YCuAl [P-62m], neutral Cu vacancy (next to 6 Al and 3 Y), 27-atom cell, from the pure elements; r2SCAN; defect formation enthalpy ΔHf: 1.57 eV
Ca2InBiN [P4/mmm], neutral Ca-on-In antisite, 30-atom cell, from the pure elements; MACE-MPA-0 (machine-learned potential); defect formation enthalpy ΔHf: -2.00 eV
tetragonal Pd2Si2Zr [I4/mmm], neutral missing Zr atom (V(Zr)), relative to the pure elements, supercell of 25 atoms; SCAN (remark: doubtful: it includes the strain energy of another functional's geometry); defect formation enthalpy ΔHf: 3.63 eV
Sc2AgGa [Fm-3m], neutral C interstitial, 32-atom cell, from the pure elements; HSE06 (remark: doubtful: it includes the strain energy of another functional's geometry); defect formation enthalpy ΔHf: 0.54 eV
monoclinic AuLaS2 [Pc], neutral missing S atom (V(S)) (next to 2 Au), relative to the pure elements, supercell of 32 atoms; PET-MAD-S 1.6 (machine-learned potential); defect formation enthalpy ΔHf: 2.55 eV
rhombohedral BiFe2O6Sn [R3], neutral missing Fe atom (V(Fe)) (3-fold site), relative to the pure elements, supercell of 40 atoms; HSE06 (remark: not the ground state; doubtful: it includes the strain energy of another functional's geometry); defect formation enthalpy ΔHf: 1.93 eV
KMgAgSe2 [Cmme], neutral K-on-Ag antisite, 30-atom cell, from the pure elements; WC (remark: doubtful: it includes the strain energy of another functional's geometry); defect formation enthalpy ΔHf: -1.73 eV
tetragonal AlBaFGe [P4/nmm], neutral native Ba interstitial (Ba(i)), relative to the pure elements, supercell of 32 atoms; optB88-vdW (remark: doubtful: it includes the strain energy of another functional's geometry); defect formation enthalpy ΔHf: 3.45 eV